Calculated properties

At the r²SCAN+rVV10 level, C₇H₁₅NaO₇Te (space group P2₁) shows a volume of 9.1 Å³/atom.

According to r²SCAN+U, Y5Co2O12 (space group P1) has an elastic constant (C24) of 15.7 GPa, an elastic constant (C25) of 0.3 GPa, an elastic constant (C26) of -0.7 GPa, an elastic constant (C34) of 2.3 GPa, an elastic constant (C35) of 1.3 GPa and an elastic constant (C36) of 0.0 GPa.